Simulation summary

When Ta2MoO6 (P-31m) is calculated with r²SCAN+U, the spin-spiral energy gain over the lowest collinear state is 0.0 meV per magnetic atom, the fractional lowering of the spin-twist energy by competing exchange is 380 %, the angular deviation δθ from collinearity for the nearest twisted spin pair in the magnetic spiral is 0.00 degrees and the magnitude of the spin-spiral wave vector q is 0 ° per nm. When ScTiOsO6 (P312, #149) is calculated with r²SCAN+U, the spin-spiral energy gain over the lowest collinear state is 2.3 meV per magnetic atom, the magnitude of the spin-spiral wave vector q is 571 ° per nm, the spin-spiral wavelength λ is 6 Å and the angular deviation δθ from collinearity for the nearest twisted spin pair in the magnetic spiral is 36 degrees. When BiMnO4 (I41/amd) is calculated with r2SCAN, the spin-spiral energy gain over the lowest collinear state is 0.8 meV per magnetic atom, the magnitude of the spin-spiral wave vector q is 312 ° per nm, the spin-spiral wavelength λ is 12 Å and the angular deviation δθ from collinearity for the nearest twisted spin pair in the magnetic spiral is 50 degrees. When La4Co5Ir (C2/m, #12) is calculated with r2SCAN, the spin-spiral energy gain over the lowest collinear state is 0.0 meV per magnetic atom, the magnitude of the spin-spiral wave vector q is 0 ° per nm and the angular deviation δθ from collinearity for the nearest twisted spin pair in the magnetic spiral is 0.00 degrees. When LiCuVO4 (Imma) is calculated with r²SCAN+U, the spin-spiral energy gain over the lowest collinear state is 0.5 meV per magnetic atom. When NiMn2WO6 (R3, #146) is calculated with r²SCAN+U, the spin-spiral energy gain over the lowest collinear state is 0.5 meV per magnetic atom. When Lu4Cu4Mn3FeSc4O20 (Cm, #8) is calculated with r²SCAN+U, the spin-spiral energy gain over the lowest collinear state is 7.7 meV per magnetic atom, the spin-spiral wavelength λ is 11 Å, the angular deviation δθ from collinearity for the nearest twisted spin pair in the magnetic spiral is 59 degrees and the magnitude of the spin-spiral wave vector q is 327 ° per nm. We ran r2SCAN on MnAlO3 (Pnma) and found that its spin-spiral energy gain over the lowest collinear state is 0.8 meV per magnetic atom, its magnitude of the spin-spiral wave vector q is 446 ° per nm, its spin-spiral wavelength λ is 8 Å and its angular deviation δθ from collinearity for the nearest twisted spin pair in the magnetic spiral is 70 degrees. We ran r2SCAN on ZrMnNi (Amm2, #38) and found that its spin-spiral energy gain over the lowest collinear state is 0.0 meV per magnetic atom, its angular deviation δθ from collinearity for the nearest twisted spin pair in the magnetic spiral is 0.00 degrees and its magnitude of the spin-spiral wave vector q is 0 ° per nm. When Cu4FeTiO6 (C2/m, #12) is calculated with r²SCAN+U, the spin-spiral energy gain over the lowest collinear state is 1.9 meV per magnetic atom, the spin-spiral wavelength λ is 10 Å, the angular deviation δθ from collinearity for the nearest twisted spin pair in the magnetic spiral is 70 degrees and the magnitude of the spin-spiral wave vector q is 369 ° per nm. When rock-salt CrN (Fm-3m) is calculated with r2SCAN, the spin-spiral energy gain over the lowest collinear state is 0.0 meV per magnetic atom, the angular deviation δθ from collinearity for the nearest twisted spin pair in the magnetic spiral is 0.00 degrees and the magnitude of the spin-spiral wave vector q is 0 ° per nm. When Lu3Cu2FeO7 (P3m1, #156) is calculated with r²SCAN+U, the spin-spiral energy gain over the lowest collinear state is 10.3 meV per magnetic atom, the magnitude of the spin-spiral wave vector q is 703 ° per nm, the spin-spiral wavelength λ is 5 Å and the angular deviation δθ from collinearity for the nearest twisted spin pair in the magnetic spiral is 60 degrees. We ran r²SCAN+U on Cu5FeAl2Cr2O10 (C2/m, #12) and found that its spin-spiral energy gain over the lowest collinear state is 0.5 meV per magnetic atom. We ran r2SCAN on ErMnSi (P4/nmm, #129) and found that its spin-spiral energy gain over the lowest collinear state is 0.0 meV per magnetic atom, its magnitude of the spin-spiral wave vector q is 0 ° per nm and its angular deviation δθ from collinearity for the nearest twisted spin pair in the magnetic spiral is 0.00 degrees. We ran r2SCAN on KFeCrV2O8(OH) (P2_1/m, #11) and found that its spin-spiral energy gain over the lowest collinear state is 0.8 meV per magnetic atom, its magnitude of the spin-spiral wave vector q is 192 ° per nm, its spin-spiral wavelength λ is 19 Å and its angular deviation δθ from collinearity for the nearest twisted spin pair in the magnetic spiral is 55 degrees. We ran r2SCAN on rock salt manganous oxide and found that its spin-spiral energy gain over the lowest collinear state is 0.0 meV per magnetic atom, its magnitude of the spin-spiral wave vector q is 0 ° per nm, its angular deviation δθ from collinearity for the nearest twisted spin pair in the magnetic spiral is 0.00 degrees and its fractional lowering of the spin-twist energy by competing exchange is 25 %.